{"compound": "Cs3Sc2NpTe6", "space_group": "C2/m", "method": "r2SCAN+rVV10 shifted to the HSE06 gap", "calculated onset above band gap [eV]": 0.26, "onset of direct absorption at 10 per μm [eV]": 2.19, "direct absorption at 589 nm [per μm]": 7.0, "efficiency of an ideal solar cell 0.5 μm thick by direct absorption [%]": 23.8}